Calculated properties

1. Na3NiAg2Sn3(20-21) (space group #189), NSP calculation: r²SCAN surface energy 0.6 J/m2
2. TiW2O6(110) (space group #60): r²SCAN surface energy 1.1 J/m2